Calculated properties

Calculations on H_i close to the Si(001)–HfSiO4 boundary (0.2 Å into the amorphous HfSiO4 from interface 1, the upper (001) face of Si against HfSiO4, bonded to 1 Hf + 1 Si at charge +1, bonded to 1 Si at charge -1, Fermi level at the VBM of Si, against H2 molecules) with r2SCAN meta-GGA (remark: one site in one model; includes a wider rearrangement of the stack; not converged with the cell's size; not checked against measurements) yield a ΔEf, charge state +1 of -0.66 eV.

Calculations on a single Cl-for-O substitution in an amorphous oxide with cation composition In:Ga:Zn = 1:4:1 (at an O site originally bonded to Ga at 1.85 Å, Ga at 1.90 Å, Ga at 2.13 Å, Zn at 2.20 Å, Fermi level at the conduction band minimum, against ½Cl2 and ½O2) with DD-PBE0 (remark: a learned potential made the glass; not checked against measurements; one site in one model) yield a ΔEf (charge +1) of 3.41 eV and a ΔEf (charge -1) of 2.82 eV.

With r2SCAN on r2SCAN+rVV10 geometries, we obtain for a surface Hf atom (bonded to 6 O, and to O of the adsorbate; 3.3 Å below the adsorbate-free surface's top heavy atom) beside intact adsorbed Co(CO)3(NO) on amorphous HfO2 with 6.7 OH groups/nm² (coverage 0.84 per nm²) (remark: one small patch, and a learned potential made the glass) a ground-state QTAIM charge of Hf of 2.62 e.

With r2SCAN meta-GGA, we obtain for an O atom (bonded to 2 Ga and 2 Zn; 3.94 Å from the defect) at interstitial H (charge +1; as a hydroxyl; nearest metals Ga at 2.3 Å, Zn at 2.5 Å, Zn at 2.5 Å, Ga at 2.9 Å and Ga at 3.1 Å) in amorphous Ga-Zn oxide (Ga:Zn = 2:1) (remark: such values missed their lab check; a learned potential made the glass) a NQCC C_Q for ¹⁷O of -3.43 MHz and a ηQ of 0.29.

Calculations on HBr on a fluorinated bixbyite In2O3(111) slab with 10.1 surface F per nm² (coverage 0.56 per nm², reacted: split into Br (on In) and H (on F), 1 Br-H bond opened) with rev-vdW-DF2//r2SCAN+rVV10 (remark: not checked against measurements; one of several forms of this termination; other products may be lower) yield a ΔE_ads, reactive, from the gas phase (exothermic < 0) of -1.50 eV.

With PBEsol ΔSCF on r2SCAN+rVV10 geometries, we obtain for a C atom (bonded to 3 H and O) of intact adsorbed MeOH on (0001) surface of AlN with three fluorine atoms for every four outermost aluminum atoms (coverage 1.00 per nm²) (remark: not checked against measurements; the slab has an unscreened polarization field; a bond of the surface opens) a C 1s binding energy shift relative to C bonded to 3 H and O in gas-phase methanol of 0.12 eV.

With r2SCAN+rVV10, we obtain for H2O2 adsorbed on hydroxylated β-Ga2O3(010), with 5.8 terminal OH and 5.8 bridging OH per nm² (coverage 0.73 per nm², intact) (remark: not checked against measurements) a binding energy to the surface (negative if bound) of -1.23 eV.

With ωB97M-V/SMD//B3LYP-D4, we obtain for the transition state in the aqueous cleavage of the Ge-H bond of GeH2(GeH3)-H (a cluster model of germanium) by water (helped by NH3) (3 further explicit waters, etchant at 1 mol/L, direct path with no adduct; at this point: Ge-O forms, Ge-H breaks and H transfer) a Wiberg bond order (WBO) of the germanium–hydrogen bond to the leaving group of 0.23, an IAO-derived charge of the germanium center of 0.59 e, a partial charge on the leaving hydrogen from intrinsic atomic orbital analysis of -0.33 e and a Ge-O Wiberg bond order (forming bond) of 0.57.

Calculations on the gas-phase abstraction Cu(P(CH3)3)(acac) + Cl → Cu(CH3C(O)CHC(CH2)O)(P(CH3)3) + HCl (acac: acetylacetonate) with PW6B95-D3(BJ)//ωB97X-D3(BJ) (remark: the same calculation in ωB97M-V missed its lab check on transition metals' reaction enthalpies) yield an enthalpy change from reactants to products at 298 K of -40.5 kJ/mol.

Calculations on Al on Zn's site next to a vacancy of In in InGaZnO4 (P2/m) (with its cations ordered, on the In site with 6 O neighbours at a mean 2.19 Å, net spin 1 μB at charge -1 and 0 μB at charge -2) with DD-r2SCAN + one-dimensional multiphonon theory with HSE06 coupling (remark: from an extrapolated curve; such values missed their lab check badly, and real capture can be far faster) yield a σp(T = 300 K) for direct multiphonon capture of a hole at a defect of charge -2 of 3.5e-15 cm².

Calculations on zb-GaN:Be,Ge with Be on 12.5% and Ge on 12.5% of cation sites (stress-free, one quasi-random Ga36Be6Ge6N48 cell) with DFT-LDA (remark: not checked against measurements) yield an a of 4.388 Å.

Calculations on an O atom (bonded to 1 In and 2 Ga; 3.18 Å from the defect) at an O vacancy (charge 0; the missing O was bonded to 3 Ga; nearest metals Ga at 1.5 Å, Ga at 1.6 Å, Ga at 2.4 Å, In at 3.4 Å and Ga at 3.4 Å) in amorphous In-Ga mixed oxide with a molar In-to-Ga ratio of 1:1 with r2SCAN meta-GGA (remark: such values missed their lab check; a learned potential made the glass) yield a NQCC C_Q for ¹⁷O of 4.07 MHz and a ηQ of 0.20.

Calculations on a C atom (bonded to 3 H and Al; one of 2 alike) of intact adsorbed AlMe2Cl on a-SiO2 with F coverage of 4.1 nm⁻² (coverage 0.69 per nm²) with r2SCAN on r2SCAN+rVV10 geometries (remark: one small patch, and a learned potential made the glass; the surface is metastable, as it has a lower form; at best metastable, as a reacted form is lower) yield a ground-state QTAIM charge of C of -0.74 e, a QTAIM charge of C in the presence of the core hole, including the hole's charge of -1.37 e, a number of electrons gained by the adsorbate on core-hole formation from Bader analysis, which overestimates the charge transfer of 0.04 and a CLS_max − CLS_min for C 1s over like atoms (initial state) of 0.27 eV.

With transition-state theory on PBEsol with r2SCAN+rVV10's prefactor, we obtain for a single Ta adatom on W(100) (remark: the same calculation in r2SCAN+rVV10 missed its lab check on barriers; the prefactor is assumed, and may be tenfold off) a Γex per path for adatom exchange with a surface atom at 25 °C of 1.2e-21 s⁻¹, a Γex per path for adatom exchange with a surface atom at 100 °C of 6.2e-15 s⁻¹, a Γex per path for adatom exchange with a surface atom at 250 °C of 2.7e-07 s⁻¹ and a Γex per path for adatom exchange with a surface atom at 400 °C of 0.0047 s⁻¹.

Calculations on Cl atom adsorption on the (111) surface of iridium (Fm-3m, No. 225) (unreconstructed, with the B step (close-packed, with a triangular microfacet), on the vicinal (332) surface with terraces 12.5 Å wide, one Cl per 8.1 Å of step, with Cl at the step, bonded to 1 Ir of the step's edge) with DFT (PBEsol) yield a vertical position with respect to the bulk-terminated step edge (positive upward) of 1.88 Å, a lateral offset from the unrelaxed step edge toward the lower terrace of 1.04 Å and a nearest Cl–Ir separation of 2.24 Å.

With RPBE on r2SCAN geometries, we obtain for a Zn-for-B substitution in hafnium diboride (P6/mmm, No. 191) (remark: not checked against measurements; may not be converged with the cell's size) a dissolution energy of Zn with elemental bulk Zn and B as reference states of 3.17 eV.

With PBEsol ΔSCF on HSE06 geometries, we obtain for an O atom (bonded to 1 O at 1.44 Å, 1 Hf at 2.06 Å and 1 Y at 2.44 Å; bonded to the added Y; 0.6 Å into the monoclinic HfO2 from the interface) at Y on Hf's site (charge +1; 1.0 Å into the monoclinic HfO2 from the interface) in a stack of layer of (001)-oriented m-HfO2 with an amorphous SiO2 underlayer (remark: atoms' shifts narrowly missed their lab check; one small model of the interface; a final state kept from drawing electrons into an empty level) an O 1s core-level shift relative to the same atom in the defect-free structure of 2.96 eV, an O 1s ΔBE, initial-state part (with defect minus without, same atom) of 2.92 eV and a final-state contribution to the O 1s core-level shift relative to the same atom without the defect of 0.04 eV.

Calculations on an O atom (bonded to 4 Zn; 3.80 Å from the defect) at an O vacancy (charge +2; the missing O was bonded to 1 Ga and 3 Zn; nearest metals Zn at 2.0 Å, Zn at 2.1 Å, Zn at 2.1 Å, Ga at 2.5 Å and Zn at 3.2 Å) in amorphous oxide with a metal composition of In:Ga:Zn = 1:3:6 with LAK on r2SCAN geometries (remark: such values missed their lab check; a learned potential made the glass; the sign means little, as η is near 1) yield a NQCC C_Q for ¹⁷O of -1.89 MHz.

With DFT-LDA, we obtain for a bilayer of H-MoSTe (S-Mo-Te from the bottom) on H-MoSTe (Te-Mo-S from the bottom) in AbA AcA stacking (sites lettered from the bottom, anions in capitals) (remark: not checked against measurements; rough, as the gap is nearly or fully closed) a total energy relative to the AbA BaB configuration of 68.72 meV per unit cell and a van der Waals gap (distance between facing atomic planes) of 3.532 Å.

Calculations on O at an interstitial site paired with F at an interstitial site in silicon (net spin 0 μB at charge +1 and 1 μB at charge 0) with r2SCAN + one-dimensional multiphonon theory with HSE06 coupling (remark: one charge is never the lowest (negative U); such values missed their lab check badly, and real capture can be far faster) yield a σp(T = 300 K) for direct multiphonon capture of a hole at a defect of charge 0 of 2.7e-16 cm².

With rev-vdW-DF2, we obtain for the band of the rock of CH3 bonded to C (the 2nd highest in wavenumber of 3 such; one mode per cell) at the reacting site after the step AlMe2(OiPr) → AlMe(OiPr)* + Me* on bare Mo(110) surface (1.1 nm² cell) (remark: not checked against measurements; the product may have lower forms) a surface-normal component of the infrared intensity per cell of 1.4 km/mol.

With PBE0-D3(BJ)/SMD//B3LYP-D4 with no outer waters and a literature proton hydration energy, we obtain for the reaction [TaOF2(OH)2(H2O)]⁻(aq) ⇌ [TaOF2(OH)3]²⁻(aq) + H⁺(aq) (remark: the same calculation in ωB97M-V/SMD missed its lab check; the method's mean absolute error on like measurements is 4.1 log units) a pKa value at 25 °C of 12.8.

Calculations on B on Se's site in cristobalite-like GeSe2 (I-42d) with DD-RSH-CAM (remark: a charge may not be stable) yield a trap level Et − Ev (1-/2-) of 2.27 eV, a trap depth Ec − Et (1-/2-) of 0.59 eV, a trap level Et − Ev (2-/3-) of 2.33 eV and a trap depth Ec − Et (2-/3-) of 0.52 eV.

With r2SCAN meta-GGA, we obtain for a P-for-S substitution in sphalerite (zinc sulfide) (charge 0, D2d but nearly Td symmetry, local vibrational mode: the only one, 2-fold degenerate, in a phonon gap) (remark: the cell may be too small; may depend on the cell's size and k-points) a fractional contribution of a nearby sulfur atom to the kinetic energy of the mode (2nd highest of 4 such contributions) of 0.04, a fractional contribution of a nearby sulfur atom to the kinetic energy of the mode (3rd highest of 4 such contributions) of 0.03 and a fractional contribution of a nearby sulfur atom to the kinetic energy of the mode (4th highest of 4 such contributions) of 0.03.

With HSE06 on r2SCAN+rVV10 geometries, we obtain for polar Pca2₁ HfO2 containing Y on 12.5% of cation sites together with compensating O-site vacancies on 3.12% of O sites ((001) film at 0% biaxial strain, one quasi-random Hf28Y4O62 cell, uniform polarization reversal with oxygen crossing the cation planes, through Pbcm) (remark: not checked against measurements) a ΔEsw (switching barrier) of 204.4 meV per formula unit.

With optB86b-vdW, we obtain for monolayer SnSSe on monolayer ZrSe2, Se-Sn-S from the bottom, in AbC CbA stacking (sites lettered from the bottom, anions in capitals, strained to a common lattice) (remark: not checked against measurements; sensitive to the choice of valence shells) a total energy relative to the AbC AcB stacking of 83.70 meV per unit cell and a van der Waals gap (distance between facing atomic planes) of 3.624 Å.

With rev-vdW-DF2, we obtain for Cu(P(CH3)3)(acac) adsorbed on Al/Cu-terminated θ-CuAl2(101) (acac: acetylacetonate) (remark: some starts fell apart, so it may be short-lived) a Cu–P bond length in the adsorbate of 2.28 Å and a longest carbon-phosphorus bond length in the adsorbate of 1.84 Å.

With r2SCAN-D4//ωB97X-D3(BJ), we obtain for the reactant complex of the gas-phase protolysis Pt(CH3)(NH2)2Cp + NH3 → Pt(NH2)3Cp + CH4 (singlet) (remark: not checked against measurements) an enthalpy change from the free reactants at 298 K of -48.3 kJ/mol.

Calculations on a free-standing (10-10) nanofilm (thickness 1.7 nm) of cobalt (P63/mmc, No. 194) (16 atomic layers, both faces Co-terminated and cut 0.71 Å above the next layer, 300 K, current along [1-210]) with r2SCAN on rescaled PBEsol geometries (remark: not checked against measurements) yield a Sharvin conductance per width GSh/W at a Fermi-level offset of -0.2 eV of 23.0 G₀/nm, a Sharvin conductance per width GSh/W at a Fermi-level offset of -0.1 eV of 24.1 G₀/nm, a Sharvin conductance per width GSh/W at a Fermi-level offset of +0.1 eV of 25.4 G₀/nm and a Sharvin conductance per width GSh/W at a Fermi-level offset of +0.2 eV of 25.9 G₀/nm.

With DFT (PBEsol), we obtain for Pca21 HfO2 with N replacing 1.56% of the anions and H replacing 1.56% of the anions (stress-free, Hf32O62NH cell) (remark: not checked against measurements) a Hill average of the bulk modulus, KH of 222 GPa and a G_VRH of 112 GPa.

With r2SCAN meta-GGA, we obtain for InSb (space group F-43m) doped with 2.3×10²⁰ cm⁻³ Si occupying 1.56% of the Sb sublattice (periodic array of neutral dopants, at the undoped r2SCAN+rVV10 lattice) (remark: the same calculation in HSE06 missed its lab check) a rigid-band optical mass change on switching on spin-orbit coupling (undoped host at the same hole concentration) of 20 %.

With HSE06 on r2SCAN+rVV10 geometries, we obtain for Ho-doped tetragonal (P42/nmc) ZrO2 with Ho on 18.8% of cation sites and compensating vacancies on 4.69% of O sites (stress-free, one quasi-random Zr26Ho6O61 cell) (remark: the same calculation in r2SCAN+rVV10 missed its lab check; the polar phase is strongly distorted; a more distorted form of the stress-free polar phase is lower; nearer to cubic than to tetragonal) an energy difference from the polar Pca2_1 phase, E − E(Pca2_1) of -64.2 meV per formula unit.